tetragonal La₂Ta₂O₅Se₂(101) (I4/mmm), t_film = 4.0 Å; DFT (r2SCAN); mean distance to the nearest neighbour: 2.189 Å; distance between the film's outermost nuclei: 3.127 Å; shortest distance between two atoms: 1.889 Å
monoclinic PdNiGe₂(010) (P2₁/m), t_film = 3.5 Å; DFT (r2SCAN); mean distance to the nearest neighbour: 2.403 Å; distance between the film's outermost nuclei: 2.655 Å; shortest distance between two atoms: 2.363 Å
orthorhombic TaNbAu₂(010) (Cmm2), t_film = 6.3 Å; DFT (r2SCAN); mean distance to the nearest neighbour: 2.825 Å; distance between the film's outermost nuclei: 4.372 Å; shortest distance between two atoms: 2.774 Å
hexagonal Mg₆AuBi₂(101̄0) (P6̄2m), t_film = 6.6 Å; DFT (r2SCAN); mean distance to the nearest neighbour: 2.834 Å; distance between the film's outermost nuclei: 4.861 Å; shortest distance between two atoms: 2.743 Å
orthorhombic Cr₅Al(010) (Cmmm), t_film = 12.1 Å; DFT (PBEsol) (remark: doubtful); mean distance to the nearest neighbour: 2.426 Å; distance between the film's outermost nuclei: 10.41 Å; shortest distance between two atoms: 2.338 Å
orthorhombic SrAu₂SnS₄(100) (I222), t_film = 9.7 Å; DFT (r2SCAN); mean distance to the nearest neighbour: 2.406 Å; distance between the film's outermost nuclei: 10.29 Å; shortest distance between two atoms: 2.270 Å
monoclinic Pd₃AgTe(010) (P2₁/m), t_film = 9.4 Å; DFT (r2SCAN); mean distance to the nearest neighbour: 2.659 Å; distance between the film's outermost nuclei: 7.706 Å; shortest distance between two atoms: 2.567 Å
cubic Hf₂Rh₆C(111) (Fm3̄m), t_film = 13.7 Å; DFT (r2SCAN); mean distance to the nearest neighbour: 2.185 Å; distance between the film's outermost nuclei: 11.39 Å; shortest distance between two atoms: 1.979 Å
tetragonal Ta₄W(100) (I4/m), t_film = 10.9 Å; DFT (r2SCAN); mean distance to the nearest neighbour: 2.733 Å; distance between the film's outermost nuclei: 9.821 Å; shortest distance between two atoms: 2.684 Å
trigonal CdZn₃S₂Te₂(112̄0) (P3m1), t_film = 10.3 Å; hybrid DFT (HSE06); mean distance to the nearest neighbour: 2.450 Å; distance between the film's outermost nuclei: 9.114 Å; shortest distance between two atoms: 2.258 Å
cubic La₂CrGa₆(110) (Fm3̄m), t_film = 9.4 Å; DFT (r2SCAN) (remark: not the ground state); mean distance to the nearest neighbour: 2.717 Å; distance between the film's outermost nuclei: 8.974 Å; shortest distance between two atoms: 2.547 Å
monoclinic NdY₃S₆(010) (P2₁/m), t_film = 3.9 Å; DFT (PBEsol); mean distance to the nearest neighbour: 2.592 Å; distance between the film's outermost nuclei: 3.787 Å; shortest distance between two atoms: 2.553 Å